(11-20)-oriented hexagonal Mn1 Te1 surface [P6_3/mmc, #194], 8.1 Å thick layer by DFT-LDA => magnetic moment per atom 1.30 Bohr magnetons per atom
Nb1 S3 Te1 W1, 2D sheet by WC (remark: doubtful) => density of states N(E) averaged over approximately E_F ± 0.4 eV 0.495 states/eV per atom
tetragonal C1 Si5 [I-4m2, #119], boron replacing carbon, 1 out of 5 by LAK (remark: doubtful) => density of states N(E) averaged over approximately E_F ± 0.4 eV 0.130 states/eV per atom
tetragonal As1 Nb1 Si1 [P4/nmm, #129] by r²SCAN+D3(BJ)-ATM => formation enthalpy -0.69 eV/atom